First-principles data

With transition-state theory on HSE06-D3(BJ)//r²SCAN+rVV10, we obtain for the reaction Ru(cymene)(chd·H)* + H2 → RuH(cymene)* + chd·H2 on β-Si3N4(0001) with 6.0 OH and 6.0 NH per nm², carrying the product of O-H* + Ru(cymene)(chd) → O-Ru(cymene)(chd·H)* (10 Pa gas pressure, 1.50 nm² cell) (remark: not checked against measurements; a lower path may exist; the saddle may be that of another motion; the slab has a lower form) a log10 of the net rate per site in s⁻¹, ignoring competing reactions (150 °C) of -1.0, a log10 of the net rate per site in s⁻¹, ignoring competing reactions (250 °C) of 0.2, a log10 of the net rate per site in s⁻¹, ignoring competing reactions (350 °C) of 1.0 and a log10 of the net rate per site in s⁻¹, ignoring competing reactions (450 °C) of 1.5.
Calculations on the reaction [C4H10O2Si]H* + Ru(EtCp)2 → [C4H10O2Si]Ru(EtCp)* + EtCpH (Ru(EtCp)2 = bis(ethylcyclopentadienyl)ruthenium) at a full inhibitor layer of butyltrihydroxysilane (bound by Si(nBu)(OH)3 + H* → SiC4H11O2* + H2O; 2.8 per nm²) on amorphous SiO2 with 4.1 OH per nm² (1.45 nm² cell, gas at 10 Pa) with transition-state theory on ωB97M-V//r²SCAN+rVV10 (remark: not checked against measurements; one patch of a glass that a learned potential made; the slab has a lower form; with estimated vibrations) yield a log10 of the net rate per site in s⁻¹, ignoring competing reactions (150 °C) of -19.2 and a log10 of the net rate per site in s⁻¹, ignoring competing reactions (250 °C) of -16.1.
Calculations on the reaction SiMe3(NMe2) → SiMe3* + NMe2* (SiMe3(NMe2) = (dimethylamino)trimethylsilane) on hydroxyl-covered wurtzite ZnO(0001) (bridging OH coverage 5.6 nm⁻²) (10 Pa gas pressure, 1.08 nm² cell) with transition-state theory on HSE06-D3(BJ)//r²SCAN+rVV10 (remark: r2SCAN+rVV10 missed its lab check on sticking probabilities; a lower path may exist; an unconfirmed saddle; includes a rearrangement of the surface; other bonds change too; the polar slab has an unscreened field; the product can fall back, so it assumes a further step that takes 1 s; the saddle may be that of another motion; with estimated vibrations) yield a log10 of the net rate per site in s⁻¹, ignoring competing reactions (150 °C) of -0.3, a log10 of the net rate per site in s⁻¹, ignoring competing reactions (250 °C) of -0.9 and a log10 of the net rate per site in s⁻¹, ignoring competing reactions (350 °C) of -1.3.
With transition-state theory on r²SCAN+rVV10, we obtain for the reaction O-H* + Mo(cht)(CO)3 → O-Mo(CO)3(cht·H)* (Mo(cht)(CO)3 = tricarbonyl(cycloheptatriene)molybdenum) on amorphous WO3 with 4.1 OH per nm² (a model of tungsten's native oxide) (1.46 nm² cell, gas at 10 Pa) (remark: this method missed its lab check on sticking probabilities; a lower path may exist; one patch of a glass that a learned potential made; the product can fall back, so it assumes a further step that takes 1 s) a log10 of the net rate per site in s⁻¹, ignoring competing reactions (150 °C) of -2.1, a log10 of the net rate per site in s⁻¹, ignoring competing reactions (250 °C) of -4.4, a log10 of the net rate per site in s⁻¹, ignoring competing reactions (350 °C) of -6.2 and a log10 of the net rate per site in s⁻¹, ignoring competing reactions (450 °C) of -7.5.
With transition-state theory on r²SCAN+rVV10, we obtain for the reaction RuEt(CO)2* + H2 → RuH(CO)2* + C2H6 on TiN(111), with a full layer of O in the places of the next N, and H on one O in three, carrying the product of O-H* + RuCpEt(CO)2 → O-RuEt(CO)2* + CpH (10 Pa gas pressure, 0.93 nm² cell) (remark: not checked against measurements; a higher saddle may lie on the way; the precursor's own reaction is doubtful) a log10 of the net rate per site in s⁻¹, ignoring competing reactions (150 °C) of -11.5, a log10 of the net rate per site in s⁻¹, ignoring competing reactions (250 °C) of -8.8, a log10 of the net rate per site in s⁻¹, ignoring competing reactions (350 °C) of -7.0 and a log10 of the net rate per site in s⁻¹, ignoring competing reactions (450 °C) of -5.6.
Calculations on the reaction HfCl4 → HfCl3* + Cl* at a full inhibitor layer of diethyl disulfide (bound by Et2S2 → 2 C2H5S*; 2.7 per nm²), less one molecule per cell, on bare (111) face of copper (10 Pa gas pressure, 1.48 nm² cell) with transition-state theory on optB88-vdW//r²SCAN+rVV10 (remark: not checked against measurements; the inhibitors move aside, over an unknown barrier; the product can fall back, so it assumes a further step that takes 1 s; the reference layer relaxed to a lower form; with estimated vibrations) yield a log10 of the net rate per site in s⁻¹, ignoring competing reactions (150 °C) of -2.0, a log10 of the net rate per site in s⁻¹, ignoring competing reactions (250 °C) of -1.4 and a log10 of the net rate per site in s⁻¹, ignoring competing reactions (350 °C) of -1.1.
With transition-state theory on rev-vdW-DF2//r²SCAN+rVV10, we obtain for the reaction HfCp2Me2 → Hf(C5H5)2Me* + Me* (HfCp2Me2 = bis(cyclopentadienyl)dimethylhafnium) on bare (0001) face of cobalt (10 Pa gas pressure, 0.84 nm² cell) (remark: this method missed its lab check on sticking probabilities; an approximate top, which may be no true saddle; crowded by its periodic images; the product can fall back, so it assumes a further step that takes 1 s; with estimated vibrations) a log10 of the net rate per site in s⁻¹, ignoring competing reactions (150 °C) of 3.1, a log10 of the net rate per site in s⁻¹, ignoring competing reactions (250 °C) of -0.6, a log10 of the net rate per site in s⁻¹, ignoring competing reactions (350 °C) of -3.1 and a log10 of the net rate per site in s⁻¹, ignoring competing reactions (450 °C) of -4.8.
Calculations on the reaction [C8H19O3P]* + Mo(CO)6 → [C8H19O3P]Mo(CO)5* + CO at a full inhibitor layer of octylphosphonic acid (bound by OctPO3H2 → OctPO3H2*; 4.5 per nm²) on a-Al2O3 with a surface OH coverage of 7.2 per nm² (10 Pa gas pressure, 1.11 nm² cell) with transition-state theory on ωB97M-V//r²SCAN+rVV10 (remark: not checked against measurements; from a constrained structure, not a true saddle; one patch of a glass that a learned potential made; the final products' energy is unknown; the reference layer relaxed to a lower form; the slab has a lower form; with estimated vibrations) yield a log10 of the net rate per site in s⁻¹, ignoring competing reactions (150 °C) of -53.2, a log10 of the net rate per site in s⁻¹, ignoring competing reactions (250 °C) of -43.1 and a log10 of the net rate per site in s⁻¹, ignoring competing reactions (350 °C) of -36.2.